DFT results

We ran HSE06 on the (010) ZrCoSi surface in #62 (7.6 Å thin film) and found that its calculated E_gap is 0.00 eV.
We ran WC on the (10-11) La2CuAl6Si4 surface in #166 (7.2 Å thin film) and found that its workfunction is 3.30 eV.
We ran HISS on the (100) HgP2 surface in #33 (4.9 Å thin film) (remark: doubtful: it includes the strain energy of another functional's geometry) and found that its specific surface energy is 0.40 J/m².
When the (010) InAl3As3Sb surface in #8 (6.3 Å thin film) is calculated with r²SCAN, the specific surface energy is 0.74 J/m².
When a neutral O interstitial in Ti5Ta2Pd in Fmm2 (32-atom cell) is calculated with PBEsol, the density of states N(E) averaged over approximately EF ± 0.4 eV is 1.264 states/eV per atom.
We ran HSE06 on Hg substituting for Zn in MgTiZn2 in P4/mmm (1 in 16) and found that its density of states N(E) averaged over approximately EF ± 0.4 eV is 0.419 states/eV per atom.
When the (11-20) surface of CsScMnBr6 in P312 (13.6 Å film) is calculated with optB88-vdW (remark: doubtful: it includes the strain energy of another functional's geometry), the specific surface energy is 0.26 J/m².
We ran r²SCAN on BaAu2SnSe2S2 in #5 and found that its CBM effective mass is 0.40 m_0.